Calculated properties

r2SCAN+rVV10 gives a neutral Ga atom on Si's site in clean strained-Si (001) surface (2×1, −3.0% in-plane strain) (2.22 nm² supercell) a d$_{avg}$ of the Ga–host bonds with Ga in atomic layer 6 of 2.35 Å and a mean gallium–host bond length in the ninth atomic layer of 2.35 Å.